Relaxed structures from a DFT study of interstitial C near the interface of nitrided SiO2 on the polar faces of 4H-SiC

They can include metastable forms and reference structures, such as a clean host or a free molecule. Learned potentials proposed many of the starting structures, and made any amorphous part.

A periodic cell (C84H3N13O62Si122), relaxed in r2SCAN:
284
Lattice="11.0972 0 0 -0.4268 11.089 0 -0.4669 -0.38 26.8402" pbc="T T T"
C 7.98 0.701 0.555
C 2.026 2.063 0.715
C 3.289 7.293 0.696
C 0.213 7.947 0.687
C 10.129 2.941 0.798
C 6.341 6.518 0.752
N 5.004 1.377 0.925
C 1.214 5.058 0.861
N 8.374 8.786 0.889
N 5.405 9.565 0.868
N 2.449 10.249 0.941
N 10.542 10.971 0.897
N 7.094 3.607 0.972
N 4.193 4.285 0.969
N 9.25 5.824 1.009
Si 9.728 1.135 1.31
Si 5.028 7.853 1.285
Si 1.995 8.551 1.337
Si 10.047 9.287 1.294
Si 7.103 10.005 1.259
Si 1.576 0.325 1.359
Si 6.678 1.902 1.358
Si 3.757 2.589 1.364
Si 0.763 3.333 1.427
Si 8.776 4.135 1.434
Si 5.842 4.777 1.433
Si 2.944 5.516 1.423
Si 8.049 7.076 1.405
Si 4.138 10.757 1.363
Si -0.158 6.249 1.467
C 1.578 0.376 3.249
C 9.684 1.131 3.214
C 6.709 1.855 3.246
C 4.995 7.771 3.2
C 1.994 8.495 3.232
C 10.127 9.236 3.209
C 7.129 10.025 3.187
C 4.142 10.731 3.25
C 3.713 2.59 3.259
C 0.746 3.332 3.293
C 8.831 4.085 3.3
C 5.856 4.827 3.3
C 2.882 5.562 3.292
C -0.119 6.285 3.317
C 7.98 7.054 3.279
Si 8.838 10.483 3.845
Si 6.277 0.137 3.88
Si 3.287 0.867 3.891
Si 0.3 1.602 3.885
Si 8.407 2.35 3.891
Si 5.426 3.088 3.9
Si 2.454 3.827 3.913
Si 10.547 4.558 3.923
Si 7.556 5.326 3.922
Si 4.583 6.06 3.905
Si 1.592 6.784 3.908
Si 9.691 7.535 3.905
Si 6.7 8.294 3.862
Si 3.711 9.003 3.865
Si 0.723 9.736 3.873
C 6.277 0.133 5.781
C 3.291 0.869 5.786
C 0.301 1.602 5.777
C 8.413 2.346 5.783
C 5.433 3.089 5.788
C 2.448 3.83 5.796
C 10.549 4.564 5.802
C 7.558 5.319 5.803
C 4.58 6.058 5.793
C 1.589 6.785 5.798
C 9.689 7.531 5.792
C 6.696 8.276 5.77
C 3.712 8.999 5.773
C 0.728 9.731 5.772
C 8.838 10.474 5.753
Si 1.583 0.365 6.396
Si 9.691 1.104 6.392
Si 6.708 1.855 6.415
Si 3.728 2.595 6.411
Si 0.737 3.33 6.408
Si 8.834 4.079 6.407
Si 5.852 4.819 6.421
Si 2.877 5.558 6.416
Si -0.127 6.298 6.411
Si 7.98 7.043 6.418
Si 4.995 7.778 6.416
Si 2.009 8.508 6.42
Si 10.119 9.252 6.409
Si 7.13 9.993 6.404
Si 4.142 10.724 6.41
C 1.586 0.359 8.277
C 9.692 1.098 8.272
C 6.707 1.856 8.304
C 3.734 2.597 8.29
C 0.738 3.33 8.289
C 8.829 4.082 8.28
C 5.849 4.815 8.311
C 2.879 5.555 8.296
C -0.131 6.3 8.288
C 7.983 7.036 8.311
C 4.994 7.769 8.309
C 2.008 8.504 8.319
C 10.121 9.252 8.303
C 7.128 9.987 8.298
C 4.141 10.72 8.308
Si -0.114 -0.113 8.931
Si 7.988 0.622 8.93
Si 4.999 1.36 8.938
Si 2.036 2.072 8.889
Si 10.096 2.832 8.867
Si 7.133 3.586 8.937
Si 1.166 5.088 8.894
Si 9.27 5.797 8.936
Si 6.274 6.54 8.946
Si 0.295 8.013 8.95
Si 8.414 8.763 8.937
Si 5.42 9.487 8.943
Si 4.146 4.32 8.951
Si 3.29 7.272 8.958
Si 2.43 10.228 8.952
C 10.089 2.829 10.717
C -0.107 -0.107 10.837
C 7.99 0.625 10.826
C 4.994 1.358 10.834
C 2.046 2.061 10.751
C 7.141 3.59 10.832
C 1.168 5.098 10.757
C 9.275 5.791 10.841
C 6.277 6.537 10.844
C 8.417 8.768 10.83
C 5.413 9.475 10.842
C 4.149 4.321 10.862
C 3.281 7.262 10.867
C 0.284 8.006 10.858
C 2.423 10.22 10.863
Si 0.735 3.326 11.159
Si 9.712 1.135 11.433
Si 6.703 1.864 11.441
Si 8.868 4.053 11.448
Si 7.993 7.038 11.444
Si 7.119 9.989 11.445
Si 1.591 0.386 11.503
Si 3.707 2.592 11.467
Si 5.868 4.813 11.486
Si 2.847 5.533 11.5
Si -0.117 6.267 11.498
Si 4.987 7.743 11.499
Si 1.986 8.487 11.493
Si 10.123 9.266 11.47
Si 4.139 10.717 11.46
C 0.738 3.32 12.884
C 9.73 1.158 13.328
C 6.688 1.873 13.309
C 8.001 7.047 13.31
C 7.11 9.996 13.326
C 4.134 10.701 13.348
C 3.692 2.601 13.378
C 8.904 4.034 13.374
C 5.909 4.821 13.402
C 2.828 5.496 13.444
C 4.969 7.714 13.426
C 1.969 8.478 13.38
C 10.12 9.293 13.375
C 1.594 0.407 13.495
C -0.123 6.244 13.46
Si 6.253 0.146 13.93
Si 0.36 1.827 13.903
Si 8.41 2.335 13.939
Si 2.216 3.726 13.902
Si -0.37 4.372 13.915
Si 7.667 5.32 13.939
Si 3.684 8.977 13.938
Si 8.815 10.53 13.911
Si 3.337 0.878 14.012
Si 5.428 3.114 13.997
Si 9.678 7.573 13.972
Si 6.702 8.257 13.975
Si 4.558 5.951 14.071
Si 1.573 6.73 14.103
Si 0.716 9.738 14.075
C 0.736 3.285 15.206
H 6.717 8.263 15.456
O 8.581 10.673 15.541
O 3.645 0.957 15.638
O 8.397 2.125 15.579
O 7.963 5.446 15.554
O 3.482 8.954 15.563
N 6.297 0.376 15.671
O 4.568 5.658 15.712
N 9.503 7.773 15.687
N 5.392 3.082 15.759
N 0.722 9.44 15.828
N 1.646 6.814 15.887
Si 7.934 0.665 16.159
Si 5.072 1.442 16.296
H 0.719 3.258 16.295
Si 2.128 8.465 16.315
Si 8.998 6.311 16.451
Si 5.041 4.474 16.746
O 10.379 5.448 16.713
Si -0.637 8.791 16.716
Si 0.619 6.275 17.198
O 7.962 0.559 17.721
O 6.144 5.154 17.728
O 0.034 7.704 17.738
O 3.946 3.905 17.847
O 8.25 6.742 17.789
O 2.583 8.504 17.845
O 4.923 1.48 17.919
O 9.745 9.696 17.862
O 1.168 5.681 18.629
Si 6.92 6.281 18.572
O 0.352 0.624 18.828
Si 4.052 2.575 18.777
O 5.988 7.591 18.779
O 7.587 2.947 18.938
O 2.573 1.999 19.067
Si 10.027 10.488 19.239
Si 7.615 0.293 19.257
Si 2.5 8.87 19.402
O 6.057 10.23 19.409
O 2.16 10.447 19.502
Si 1.759 0.744 19.633
C 7.617 2.131 19.848
Si 5.558 8.735 19.831
O 9.047 -0.155 19.865
O 7.495 5.758 19.984
Si 0.707 6.408 20.046
O 3.966 8.694 20.042
O 1.45 7.861 20.118
O 4.752 2.814 20.216
O 10.169 6.311 20.159
O -0.365 9.801 20.568
Si 8.843 5.697 20.877
O 1.368 0.883 21.215
O 9.034 4.141 21.336
O 6.231 8.377 21.255
O 1.217 5.661 21.398
Si 8.011 2.901 21.549
Si 5.148 2.661 21.773
Si 0.188 10.663 21.85
O 6.547 3.445 22.036
O 5.479 1.117 22.157
O 8.55 6.565 22.2
O 7.518 10.466 22.189
O 8.657 1.852 22.602
Si 6.547 9.236 22.573
O 3.942 3.127 22.723
O 10.485 -0.009 22.789
O 1.255 9.908 22.811
Si 8.944 0.317 23.039
Si 1.288 5.805 23.002
O 5.204 9.839 23.223
Si 5.253 0.28 23.53
O 2.311 6.97 23.454
O 1.838 4.412 23.58
Si 7.721 6.774 23.55
O 6.44 5.783 23.657
O -0.124 6.12 23.715
O 7.246 8.303 23.659
O 3.685 0.303 23.836
Si 3.187 3.678 24.037
Si 2.039 10.389 24.152
O 8.607 -0.008 24.605
O 4.247 4.676 24.745
O 4.585 7.325 24.667
O 6.126 0.866 24.784
Si 5.317 5.884 24.81
O 8.649 6.589 24.835
Si 2.995 7.558 24.787
O 2.62 9.107 24.925
O 1.502 0.149 25.126
O 2.649 2.558 25.075
Si 10.126 6.058 25.094
O -0.055 2.177 25.206
O 8.258 2.362 25.361
Si 7.586 0.862 25.53
O 9.952 4.476 25.453
Si 1.422 1.67 25.681
Si 9.724 2.915 25.821
O 2.537 6.729 26.114
O -0.261 7.136 26.118
O 6.133 5.884 26.199
H 0.788 4.683 26.611

A periodic cell (C84H3N13O62Si122, charge +1, net moment 1 μB), relaxed in r2SCAN:
284
Lattice="11.0972 0 0 -0.4268 11.089 0 -0.4669 -0.38 26.8402" pbc="T T T"
C 7.981 0.701 0.554
C 2.027 2.061 0.712
C 3.291 7.292 0.694
C 0.215 7.945 0.684
C 10.128 2.939 0.796
C 6.341 6.517 0.75
N 5.004 1.376 0.923
C 1.214 5.057 0.859
N 8.375 8.785 0.886
N 5.406 9.564 0.866
N 2.449 10.248 0.939
N 10.543 10.97 0.894
N 7.095 3.606 0.968
N 4.193 4.284 0.966
N 9.251 5.823 1.005
Si 9.729 1.133 1.309
Si 5.029 7.853 1.284
Si 1.996 8.55 1.333
Si 10.047 9.287 1.289
Si 7.103 10.003 1.256
Si 1.576 0.323 1.357
Si 6.678 1.902 1.356
Si 3.758 2.588 1.36
Si 0.764 3.332 1.424
Si 8.776 4.135 1.43
Si 5.842 4.776 1.43
Si 2.944 5.515 1.42
Si 8.05 7.075 1.401
Si 4.139 10.756 1.36
Si -0.157 6.248 1.464
C 1.578 0.376 3.247
C 9.684 1.131 3.212
C 6.709 1.855 3.244
C 4.995 7.77 3.199
C 1.994 8.495 3.229
C 10.127 9.235 3.206
C 7.129 10.025 3.185
C 4.142 10.731 3.248
C 3.713 2.59 3.257
C 0.745 3.332 3.291
C 8.831 4.085 3.297
C 5.856 4.826 3.298
C 2.882 5.562 3.29
C -0.119 6.284 3.316
C 7.98 7.054 3.277
Si 8.838 10.483 3.842
Si 6.276 0.137 3.877
Si 3.287 0.868 3.888
Si 0.3 1.602 3.882
Si 8.407 2.35 3.888
Si 5.425 3.088 3.897
Si 2.453 3.827 3.91
Si 10.547 4.558 3.92
Si 7.556 5.326 3.919
Si 4.583 6.06 3.902
Si 1.591 6.784 3.906
Si 9.69 7.535 3.902
Si 6.7 8.294 3.859
Si 3.711 9.004 3.863
Si 0.722 9.736 3.87
C 6.277 0.133 5.779
C 3.291 0.869 5.784
C 0.301 1.603 5.775
C 8.413 2.346 5.782
C 5.432 3.089 5.787
C 2.448 3.83 5.795
C 10.549 4.564 5.8
C 7.557 5.319 5.801
C 4.58 6.058 5.792
C 1.588 6.785 5.797
C 9.689 7.531 5.791
C 6.696 8.277 5.769
C 3.712 8.999 5.771
C 0.728 9.731 5.77
C 8.837 10.475 5.751
Si 1.583 0.365 6.394
Si 9.691 1.104 6.39
Si 6.708 1.854 6.412
Si 3.728 2.595 6.409
Si 0.737 3.33 6.406
Si 8.834 4.078 6.405
Si 5.853 4.818 6.42
Si 2.877 5.558 6.414
Si -0.127 6.297 6.409
Si 7.98 7.043 6.416
Si 4.996 7.777 6.415
Si 2.009 8.507 6.418
Si 10.119 9.252 6.407
Si 7.13 9.992 6.402
Si 4.142 10.724 6.409
C 1.584 0.361 8.277
C 9.69 1.1 8.271
C 6.706 1.858 8.304
C 3.732 2.599 8.29
C 0.736 3.332 8.289
C 8.828 4.084 8.28
C 5.848 4.817 8.311
C 2.878 5.557 8.296
C -0.133 6.303 8.288
C 7.981 7.038 8.311
C 4.992 7.771 8.309
C 2.006 8.506 8.319
C 10.12 9.254 8.303
C 7.127 9.989 8.298
C 4.139 10.722 8.307
Si -0.115 -0.112 8.932
Si 7.987 0.623 8.93
Si 4.998 1.361 8.938
Si 2.035 2.073 8.889
Si 10.095 2.832 8.867
Si 7.133 3.587 8.937
Si 1.166 5.089 8.894
Si 9.27 5.798 8.936
Si 6.273 6.541 8.946
Si 8.414 8.764 8.937
Si 5.42 9.488 8.943
Si 4.146 4.322 8.951
Si 3.289 7.273 8.959
Si 0.294 8.014 8.95
Si 2.43 10.229 8.952
C 10.086 2.832 10.718
C -0.11 -0.104 10.838
C 7.987 0.628 10.827
C 4.991 1.361 10.834
C 2.044 2.063 10.752
C 7.139 3.593 10.833
C 1.166 5.102 10.758
C 9.272 5.794 10.842
C 6.275 6.54 10.845
C 8.415 8.771 10.83
C 5.41 9.478 10.843
C 4.146 4.324 10.863
C 3.279 7.266 10.869
C 0.281 8.009 10.859
C 2.42 10.223 10.864
Si 0.731 3.331 11.16
Si 9.708 1.14 11.435
Si 6.699 1.869 11.442
Si 8.864 4.058 11.449
Si 7.989 7.043 11.446
Si 7.116 9.992 11.447
Si 1.587 0.39 11.505
Si 3.703 2.596 11.469
Si 5.865 4.818 11.487
Si 2.844 5.538 11.503
Si -0.121 6.272 11.5
Si 4.984 7.747 11.501
Si 1.982 8.492 11.495
Si 10.119 9.271 11.472
Si 4.134 10.721 11.46
C 0.735 3.323 12.886
C 9.726 1.161 13.332
C 6.685 1.876 13.311
C 7.999 7.051 13.312
C 7.107 10 13.328
C 4.129 10.706 13.348
C 3.689 2.605 13.38
C 8.901 4.038 13.375
C 5.907 4.825 13.405
C 2.826 5.5 13.448
C 4.966 7.718 13.428
C 1.965 8.483 13.383
C 10.117 9.297 13.377
C 1.59 0.412 13.496
C -0.126 6.248 13.463
Si 6.247 0.149 13.927
Si 0.357 1.832 13.907
Si 8.406 2.342 13.939
Si 2.212 3.731 13.905
Si -0.373 4.376 13.918
Si 7.665 5.325 13.941
Si 3.68 8.981 13.941
Si 8.811 10.534 13.913
Si 3.331 0.882 14.014
Si 5.424 3.119 13.995
Si 9.675 7.579 13.973
Si 6.698 8.26 13.977
Si 4.555 5.956 14.073
Si 1.57 6.736 14.106
Si 0.712 9.744 14.078
C 0.732 3.29 15.209
H 6.714 8.267 15.459
O 8.575 10.677 15.549
O 3.637 0.961 15.642
O 8.389 2.132 15.583
O 7.963 5.45 15.557
O 3.479 8.963 15.566
N 6.29 0.377 15.672
O 4.57 5.666 15.717
N 9.5 7.781 15.689
N 5.388 3.084 15.76
N 0.717 9.45 15.833
N 1.642 6.824 15.891
Si 7.924 0.67 16.147
Si 5.064 1.444 16.292
H 0.716 3.264 16.298
Si 2.124 8.475 16.317
Si 8.998 6.319 16.45
Si 5.037 4.477 16.742
O 10.377 5.455 16.72
Si 10.457 8.797 16.718
Si 0.617 6.284 17.2
O 7.94 0.598 17.722
O 6.153 5.134 17.731
O 0.028 7.713 17.744
O 8.247 6.75 17.789
O 2.578 8.518 17.849
O 4.932 1.487 17.92
O 3.946 3.91 17.85
O 9.733 9.705 17.868
O 1.171 5.689 18.629
Si 6.925 6.27 18.568
O 0.372 0.628 18.823
Si 4.056 2.58 18.777
O 5.99 7.576 18.792
O 7.608 2.931 18.967
O 2.584 2.008 19.09
Si 7.634 0.247 19.237
Si 10.049 10.496 19.236
Si 2.497 8.873 19.407
O 6.073 10.218 19.422
O 2.168 10.452 19.522
Si 1.769 0.75 19.647
Si 5.554 8.714 19.845
O 9.069 -0.103 19.862
C 7.615 2.131 19.857
O 7.511 5.712 19.966
Si 0.714 6.408 20.049
O 3.967 8.697 20.044
O 1.449 7.866 20.124
O 4.789 2.809 20.206
O 10.173 6.305 20.16
O -0.37 9.805 20.57
Si 8.851 5.696 20.875
O 1.361 0.886 21.223
O 9.045 4.128 21.336
O 6.23 8.361 21.263
O 1.221 5.657 21.397
Si 8.021 2.917 21.611
Si 5.138 2.649 21.774
Si 0.195 10.658 21.856
O 6.547 3.437 22.03
O 5.491 1.113 22.156
O 8.539 6.549 22.196
O 7.533 10.44 22.175
O 8.659 1.82 22.585
Si 6.55 9.222 22.582
O 3.937 3.124 22.713
O 10.49 -0.021 22.798
O 1.263 9.901 22.807
Si 8.948 0.282 23.046
Si 1.289 5.803 23.002
O 5.214 9.838 23.226
Si 5.255 0.276 23.534
O 2.309 6.969 23.452
O 1.837 4.408 23.577
Si 7.721 6.76 23.558
O 6.443 5.765 23.656
O -0.127 6.116 23.708
O 7.249 8.29 23.664
O 3.686 0.301 23.823
Si 3.183 3.673 24.037
Si 2.045 10.384 24.152
O 8.593 -0.027 24.603
O 4.589 7.316 24.649
O 4.25 4.664 24.739
O 6.127 0.872 24.781
Si 5.316 5.875 24.808
O 8.652 6.577 24.836
Si 3 7.554 24.783
O 2.633 9.105 24.922
O 1.506 0.142 25.122
O 2.65 2.548 25.068
Si 10.132 6.051 25.094
O -0.054 2.167 25.201
O 8.268 2.351 25.345
O 9.958 4.468 25.447
Si 7.585 0.858 25.534
Si 1.423 1.663 25.68
Si 9.73 2.909 25.82
O 2.547 6.726 26.111
O -0.257 7.133 26.114
O 6.131 5.884 26.196
H 0.791 4.681 26.609

A periodic cell (C84H3N13O62Si122, charge +1, net moment 1 μB), relaxed in r2SCAN:
284
Lattice="11.0972 0 0 -0.4268 11.089 0 -0.4669 -0.38 26.8402" pbc="T T T"
C 7.974 0.707 0.571
C 2.019 2.076 0.719
C 3.285 7.301 0.7
C 0.207 7.955 0.682
C 10.121 2.954 0.801
C 6.336 6.529 0.75
N 4.999 1.385 0.925
C 1.205 5.067 0.856
N 8.369 8.793 0.888
N 5.401 9.572 0.868
N 2.444 10.258 0.94
N 10.537 10.98 0.896
N 7.088 3.613 0.971
N 4.187 4.293 0.965
N 9.243 5.832 1.004
Si 9.726 1.143 1.319
Si 5.024 7.861 1.291
Si 1.99 8.559 1.337
Si 10.042 9.296 1.295
Si 7.097 10.008 1.268
Si 1.571 0.333 1.362
Si 6.67 1.911 1.368
Si 3.753 2.598 1.367
Si 0.757 3.344 1.432
Si 8.768 4.145 1.44
Si 5.836 4.785 1.431
Si 2.937 5.523 1.423
Si 8.043 7.084 1.409
Si 4.134 10.764 1.366
Si -0.165 6.258 1.465
C 1.575 0.383 3.249
C 9.681 1.138 3.217
C 6.705 1.861 3.25
C 4.991 7.776 3.202
C 1.99 8.5 3.23
C 10.124 9.241 3.208
C 7.126 10.03 3.191
C 3.71 2.596 3.26
C 0.742 3.339 3.294
C 8.827 4.092 3.302
C 5.852 4.834 3.297
C 2.878 5.567 3.29
C -0.122 6.291 3.315
C 7.977 7.06 3.28
C 4.139 10.736 3.251
Si 8.836 10.488 3.847
Si 6.273 0.142 3.882
Si 3.285 0.872 3.893
Si 0.299 1.608 3.887
Si 8.404 2.356 3.894
Si 5.423 3.095 3.901
Si 2.451 3.833 3.914
Si 10.544 4.565 3.925
Si 7.552 5.332 3.924
Si 4.579 6.065 3.905
Si 1.588 6.789 3.908
Si 9.688 7.54 3.906
Si 6.697 8.298 3.865
Si 3.708 9.008 3.866
Si 0.72 9.741 3.874
C 6.276 0.135 5.782
C 3.29 0.871 5.786
C 0.301 1.605 5.778
C 8.412 2.348 5.785
C 5.431 3.092 5.789
C 2.447 3.832 5.797
C 10.548 4.567 5.803
C 7.556 5.321 5.804
C 4.579 6.06 5.793
C 1.587 6.787 5.798
C 9.688 7.534 5.792
C 6.695 8.279 5.772
C 3.711 9.001 5.773
C 0.727 9.733 5.772
C 8.837 10.477 5.753
Si 1.582 0.367 6.396
Si 9.691 1.107 6.392
Si 6.707 1.857 6.414
Si 3.727 2.598 6.41
Si 0.736 3.333 6.408
Si 8.833 4.081 6.406
Si 5.851 4.821 6.421
Si 2.876 5.56 6.415
Si -0.127 6.3 6.41
Si 7.979 7.046 6.417
Si 4.994 7.779 6.416
Si 2.008 8.509 6.42
Si 10.118 9.254 6.408
Si 7.129 9.994 6.404
Si 4.141 10.725 6.41
C 1.587 0.357 8.278
C 9.693 1.097 8.272
C 6.708 1.855 8.305
C 3.735 2.596 8.291
C 0.739 3.331 8.29
C 8.83 4.082 8.28
C 5.85 4.814 8.312
C 2.881 5.555 8.297
C -0.129 6.3 8.289
C 7.984 7.036 8.312
C 4.995 7.769 8.31
C 2.009 8.503 8.32
C 10.123 9.252 8.304
C 7.13 9.986 8.299
C 4.141 10.719 8.309
Si -0.113 -0.115 8.929
Si 7.989 0.621 8.927
Si 4.999 1.358 8.935
Si 2.037 2.071 8.886
Si 10.097 2.831 8.865
Si 7.134 3.585 8.933
Si 4.147 4.319 8.949
Si 1.168 5.088 8.894
Si 9.272 5.797 8.932
Si 6.276 6.538 8.944
Si 0.297 8.013 8.949
Si 8.416 8.763 8.935
Si 5.422 9.486 8.942
Si 3.292 7.27 8.957
Si 2.432 10.226 8.95
C 2.048 2.056 10.749
C 10.093 2.826 10.716
C -0.104 -0.111 10.838
C 7.994 0.62 10.825
C 4.996 1.352 10.833
C 7.144 3.585 10.831
C 1.173 5.095 10.761
C 9.279 5.79 10.838
C 6.282 6.532 10.845
C 8.421 8.765 10.832
C 5.417 9.47 10.845
C 4.152 4.315 10.864
C 3.287 7.257 10.87
C 0.288 8.003 10.861
C 2.426 10.215 10.866
Si 0.739 3.323 11.157
Si 9.715 1.132 11.426
Si 6.705 1.858 11.431
Si 8.871 4.053 11.435
Si 7.997 7.035 11.44
Si 7.124 9.985 11.443
Si 1.594 0.381 11.497
Si 3.707 2.584 11.461
Si 5.872 4.808 11.482
Si 2.855 5.528 11.502
Si -0.113 6.264 11.493
Si 4.993 7.737 11.496
Si 1.992 8.481 11.491
Si 10.126 9.263 11.469
Si 4.142 10.711 11.457
C 0.744 3.314 12.884
C 9.733 1.155 13.327
C 6.691 1.862 13.304
C 8.007 7.042 13.312
C 7.118 9.991 13.331
C 3.692 2.588 13.376
C 8.91 4.037 13.36
C 5.915 4.809 13.404
C 4.98 7.704 13.428
C 1.978 8.468 13.383
C 10.125 9.287 13.384
C 4.138 10.692 13.351
C 1.596 0.4 13.495
C 2.841 5.486 13.459
C -0.118 6.238 13.462
Si 6.257 0.135 13.924
Si 0.364 1.822 13.901
Si 8.415 2.345 13.908
Si 2.22 3.717 13.903
Si -0.367 4.366 13.908
Si 7.673 5.314 13.933
Si 3.695 8.963 13.936
Si 8.821 10.529 13.91
Si 3.336 0.865 14.009
Si 5.427 3.098 13.976
Si 9.683 7.564 13.968
Si 6.709 8.25 13.973
Si 4.575 5.944 14.079
Si 1.579 6.717 14.101
Si 0.728 9.729 14.067
C 0.736 3.281 15.207
H 6.726 8.258 15.457
O 3.637 0.926 15.645
O 8.395 2.169 15.558
O 7.973 5.439 15.552
O 3.507 8.926 15.566
O 8.58 10.698 15.552
N 6.306 0.37 15.681
N 5.376 3.047 15.739
O 4.63 5.659 15.737
N 9.51 7.765 15.694
N 0.75 9.423 15.823
N 1.646 6.792 15.895
Si 7.938 0.712 16.111
Si 5.057 1.422 16.29
H 0.717 3.254 16.297
Si 2.149 8.44 16.305
Si 8.988 6.313 16.457
Si 5.051 4.423 16.724
Si -0.599 8.767 16.696
O 10.36 5.446 16.763
Si 0.622 6.26 17.208
O 7.98 0.743 17.71
O 6.252 4.905 17.728
O 3.928 3.908 17.829
O 8.183 6.738 17.783
O 0.044 7.695 17.75
O 2.6 8.478 17.842
O 9.791 9.699 17.829
O 4.931 1.493 17.925
O 1.179 5.67 18.643
Si 6.95 6.076 18.579
Si 4.044 2.591 18.774
O 0.31 0.633 18.893
O 5.867 7.227 18.923
Si 7.627 -0.091 18.998
O 6.081 9.883 18.982
O 2.577 1.992 19.084
Si 10.057 10.426 19.24
Si 2.49 8.86 19.388
O 2.137 10.435 19.475
Si 1.755 0.741 19.648
Si 5.523 8.543 19.77
O 8.549 10.69 19.773
O 7.637 5.49 19.927
O 7.053 1.244 19.997
O 3.957 8.678 20.04
Si 0.744 6.397 20.062
O 1.45 7.865 20.126
C 7.918 2.072 20.239
O 4.764 2.876 20.206
O 10.203 6.317 20.198
O -0.371 9.796 20.603
Si 8.885 5.749 20.933
O 1.401 0.87 21.236
O 6.28 8.478 21.183
O 1.252 5.653 21.413
O 9.088 4.274 21.641
Si 5.093 2.724 21.782
Si 8.031 3.094 21.834
Si 0.192 10.673 21.876
O 6.502 3.528 22.073
O 8.443 6.738 22.112
O 5.439 1.206 22.21
O 7.5 10.556 22.201
Si 6.521 9.311 22.538
O 8.636 1.906 22.715
O 3.872 3.211 22.689
O 10.469 0.059 22.764
O 1.225 9.908 22.852
Si 1.274 5.835 23.02
Si 8.942 0.339 23.102
O 5.146 9.886 23.129
Si 5.22 0.31 23.545
Si 7.686 6.866 23.529
O 2.281 7.014 23.462
O 6.434 5.838 23.639
O 7.186 8.385 23.648
O 1.806 4.461 23.652
O -0.165 6.147 23.678
O 3.657 0.325 23.859
Si 3.163 3.716 24.058
Si 2.018 10.405 24.189
O 8.623 -0.011 24.649
O 4.57 7.347 24.643
O 4.265 4.687 24.736
O 6.135 0.837 24.789
Si 5.313 5.915 24.807
O 8.645 6.657 24.778
Si 2.982 7.579 24.797
O 2.616 9.13 24.953
O 1.469 0.172 25.135
O 2.645 2.569 25.071
Si 10.103 6.084 25.078
O -0.063 2.219 25.204
O 8.246 2.362 25.367
O 9.897 4.502 25.424
Si 7.581 0.859 25.57
Si 1.409 1.697 25.693
Si 9.71 2.939 25.83
O 2.541 6.733 26.114
O -0.275 7.145 26.105
O 6.134 5.921 26.189
H 0.778 4.692 26.604
